Simulation summary

clean (0001) facet of Ru, reaction Mo(cht)(CO)3 → Mo(cht)(CO)2* + CO* (Mo(cht)(CO)3 = tricarbonyl(cycloheptatriene)molybdenum), cell footprint 1.01 nm²
functional: RPBE//r²SCAN+rVV10
remark: not checked against measurements
reaction energy (from the separated reactants to the adsorbed products): -1.43 eV

dissociation of cyclo[C(CH3)(SiCl3)CHCHCHCH]* into cyclo[C(CH3)(SiCl2)CHCHCHCH]* and Cl* on the Si-terminated PtSi(011) surface (axes b < a < c)
functional: RPBE//rev-vdW-DF2
remark: not checked against measurements
reaction energy (each species adsorbed separately): -1.03 eV